Simulation summary

BEEF-vdW gives oP10-chromium tetraboride a D(E) averaged from about 0.2 eV below to about 0.2 eV above E_F of 0.087 states/eV per atom.
DFT-HSE06 gives a (10-10)-oriented surface of hexagonal MnNiSn (space group P6_3/mmc) (11.2 Å thin film) a D(E) averaged from about 0.2 eV below to about 0.2 eV above E_F of 0.273 states/eV per atom, a spin polarization near E_F of -17.74 % and a largest single-site spin moment (m_max) of 4.346 μ_B.
optPBE-vdW predicts that a (110)-oriented surface of orthorhombic Mg2Y3Au2AgIn (space group Amm2) (3.8 Å thin film) has a D(E) averaged from about 0.2 eV below to about 0.2 eV above E_F of 1.129 states/eV per atom.
mBEEF predicts that a film with its surfaces parallel to the (110) planes of ScPd (thickness: approx. 9 Å) has a D(E) averaged from about 0.2 eV below to about 0.2 eV above E_F of 0.775 states/eV per atom.
DFT (LDA) gives a (10-11)-oriented surface of hexagonal LaC8 (space group P6/mmm) (9.5 Å thin film) a D(E) averaged from about 0.2 eV below to about 0.2 eV above E_F of 0.261 states/eV per atom.
DFT-r2SCAN gives a (110)-oriented surface of cubic Ta2NbRu (space group Fm-3m) (11.3 Å thin film) a D(E) averaged from about 0.2 eV below to about 0.2 eV above E_F of 0.798 states/eV per atom.
DFT-HSE06 predicts that rhombohedral Sc4S (space group R-3m) has a D(E) averaged from about 0.2 eV below to about 0.2 eV above E_F of 0.968 states/eV per atom.
r2SCAN+SOC predicts that a (11-20)-oriented surface of hexagonal Hf4GePN2 (space group P-6m2) (4.9 Å thin film) has a D(E) averaged from about 0.2 eV below to about 0.2 eV above E_F of 0.341 states/eV per atom.
HSE12s predicts that the (001) surface of YCo4Sn2Ge4 (space group I-42m) (12.5 Å film) has a D(E) averaged from about 0.2 eV below to about 0.2 eV above E_F of 0.429 states/eV per atom.
DFT-HSE06 predicts that Hf3RhAu2Al3 (space group P-62m) has a D(E) averaged from about 0.2 eV below to about 0.2 eV above E_F of 0.328 states/eV per atom.
rev-vdW-DF2 predicts that SbVS4 (space group P2/m) has a D(E) averaged from about 0.2 eV below to about 0.2 eV above E_F of 0.397 states/eV per atom.
HSEsol predicts that In2BSb3 (space group I-4m2) has a D(E) averaged from about 0.2 eV below to about 0.2 eV above E_F of 0.031 states/eV per atom.
HSE12 gives a (001)-oriented surface of tetragonal IrNi2 (space group I4/mmm) (15.4 Å thin film) a D(E) averaged from about 0.2 eV below to about 0.2 eV above E_F of 0.780 states/eV per atom.
DFT-r2SCAN gives a (10-10)-oriented surface of hexagonal Sc6IrSb2 (space group P-62m) (13.2 Å thin film) a D(E) averaged from about 0.2 eV below to about 0.2 eV above E_F of 1.080 states/eV per atom.
DFT-PBEsol gives a (11-20)-oriented surface of trigonal TiNbNi2Zn2 (space group P-3m1) (8.5 Å thin film) a D(E) averaged from about 0.2 eV below to about 0.2 eV above E_F of 0.968 states/eV per atom.
rMS-RPBEl gives the (100) surface of WPd2 (space group Immm) (6.9 Å film) a D(E) averaged from about 0.2 eV below to about 0.2 eV above E_F of 0.918 states/eV per atom.
optB86b-vdW gives a (100)-oriented surface of tetragonal BaCuAlSi2 (space group I-4m2) (4.3 Å thin film) a D(E) averaged from about 0.2 eV below to about 0.2 eV above E_F of 0.525 states/eV per atom.
DFT-HSE06 predicts that hexagonal Mg6ZnIn2 (space group P-62m) has a D(E) averaged from about 0.2 eV below to about 0.2 eV above E_F of 0.386 states/eV per atom.
optB86b-vdW predicts that a (100)-oriented surface of tetragonal CaCuAl (space group I4/mmm) (6.5 Å thin film) (remark: doubtful) has a D(E) averaged from about 0.2 eV below to about 0.2 eV above E_F of 0.411 states/eV per atom.
DFT-r2SCAN gives a (001)-oriented surface of orthorhombic In3AsS2 (space group Immm) (11.9 Å thin film) a D(E) averaged from about 0.2 eV below to about 0.2 eV above E_F of 0.308 states/eV per atom.
vdW-DF-cx gives a (110)-oriented surface of tetragonal Y2ZnIn (space group P4/mmm) (12.7 Å thin film) a D(E) averaged from about 0.2 eV below to about 0.2 eV above E_F of 1.005 states/eV per atom.
vdW-DF2 gives the (010) surface of Y6C2PS3 (space group C2/m) (11.3 Å film) a D(E) averaged from about 0.2 eV below to about 0.2 eV above E_F of 0.495 states/eV per atom.
DFT-PBEsol predicts that the (001) surface of CoNiSi2 (space group P21) (13.3 Å film) has a D(E) averaged from about 0.2 eV below to about 0.2 eV above E_F of 0.479 states/eV per atom.
DFT-PBEsol gives the (001) surface of CrCu8 (space group I4/mmm) (7.3 Å film) a D(E) averaged from about 0.2 eV below to about 0.2 eV above E_F of 0.419 states/eV per atom, a spin polarization near E_F of -2.31 % and a largest single-site spin moment (m_max) of 3.687 μ_B.